Crystal & Space group & Method & Result \\
\hline
pyrite-type OsSe$_{2}$ & - & r²SCAN & Os 5d partial density of states at the Fermi level per eV per Os atom 0.040; Se 4p partial density of states at the Fermi level per eV per Se atom 0.005 \\
Ti2SnN & R3m & r²SCAN & Ti 3d partial density of states at the Fermi level per eV per Ti atom 0.91; Sn 5s partial density of states at the Fermi level per eV per Sn atom 0.023; Sn 5p partial density of states at the Fermi level per eV per Sn atom 0.16; N 2p partial density of states at the Fermi level per eV per N atom 0.071 \\
In$_{3}$ZnBa & No. 107 & r²SCAN & Ba 5d partial density of states at the Fermi level per eV per Ba atom 0.40; Zn 3d partial density of states at the Fermi level per eV per Zn atom 0.009; In 5s partial density of states at the Fermi level per eV per In atom 0.058; In 5p partial density of states at the Fermi level per eV per In atom 0.37 \\
ZrNi$_{2}$Te$_{3}$ & No. 11 & r2SCAN+rVV10 & Ni 3d partial density of states at the Fermi level per eV per Ni atom 1.03; Zr 4d partial density of states at the Fermi level per eV per Zr atom 0.49; Te 5s partial density of states at the Fermi level per eV per Te atom 0.013; Te 5p partial density of states at the Fermi level per eV per Te atom 0.48 \\
Fe3SnGe2 & P6/mmm & r²SCAN & Fe 3d partial density of states at the Fermi level per eV per Fe atom 0.48; Sn 5s partial density of states at the Fermi level per eV per Sn atom 0.018; Sn 5p partial density of states at the Fermi level per eV per Sn atom 0.38; Ge 4s partial density of states at the Fermi level per eV per Ge atom 0.042; Ge 4p partial density of states at the Fermi level per eV per Ge atom 0.093 \\
Fe12NiGe3 & Pm-3m & r²SCAN & Fe 3d partial density of states at the Fermi level per eV per Fe atom 0.67; Ni 3d partial density of states at the Fermi level per eV per Ni atom 0.37; Ge 4s partial density of states at the Fermi level per eV per Ge atom 0.046; Ge 4p partial density of states at the Fermi level per eV per Ge atom 0.25 \\
SnZr$_{5}$P$_{2}$ & No. 140 & r²SCAN & Zr 4d partial density of states at the Fermi level per eV per Zr atom 1.09; Sn 5s partial density of states at the Fermi level per eV per Sn atom 0.010; Sn 5p partial density of states at the Fermi level per eV per Sn atom 0.13; P 3p partial density of states at the Fermi level per eV per P atom 0.13 \\
PtLaSr & No. 123 & r²SCAN & Sr 4d partial density of states at the Fermi level per eV per Sr atom 0.48; La 5d partial density of states at the Fermi level per eV per La atom 0.99; La 4f partial density of states at the Fermi level per eV per La atom 0.096; Pt 5d partial density of states at the Fermi level per eV per Pt atom 0.072 \\